Computed values

Q: What does r2SCAN give for an In atom (with a share of the trapped electrons; neighbours O at 2.11 and 2.18 Å; nearest metal In at 2.83 Å; 1.76 Å from the defect) at an O vacancy holding one H (charge -1; as H on metal; the missing O was bonded to 2 In and 1 Ga; nearest metals In at 1.8 Å, In at 2.1 Å, Ga at 2.1 Å, In at 3.7 Å and Ga at 3.7 Å) in amorphous In-Ga-O with In:Ga = 1:1 (remark: such values missed their lab check, which had only other elements; a learned potential made the glass; metals trap two of the electrons, and in HSE06 such forms are almost never as stable as charge +1)?
A: The quadrupole coupling constant C_Q of ¹¹⁵In is -503 MHz and the quadrupolar asymmetry parameter η_Q is 0.88.